Ho9Ti6TaO28 (Cm)
functional: r²SCAN
remark: 4f moments left out
net magnetic moment μ: 0.00 μB/atom